Calculated properties

crystal & space group & system & method & result \\
\hline
AlGaCdGeP$_4$ & I-4 & - & DFT (r2SCAN) & magnetic moment 0.0 μB per atom \\
TaSeBr & Pmn2$_1$ & - & vdW-DF-cx & magnetic moment 0.0 μB per atom \\
Ba$_4$InC$_6$H$_4$ & P-3m1 & - & r2SCAN+rVV10 & bulk modulus 61 GPa \\
Ta3Au2 & I4/mmm & - & optB86b-vdW & magnetic moment 0.0 μB per atom \\
Zr$_3$AlN$_2$ & P6$_3$/mmc & - & DFT (r2SCAN) & formation energy -1.4 eV per atom \\
W$_2$V$_2$O$_{11}$ & P-1 & - & r2SCAN+D4 & volume 13 Å³ per atom \\
FeSc$_2$ & P-1 & - & DFT (r2SCAN) & shear modulus 29 GPa; Young's modulus 76 GPa \\
TiB$_{31}$CN$_{31}$ & R3m & (01-12) facet & DFT (r2SCAN) & surface energy 2.4 J/m² \\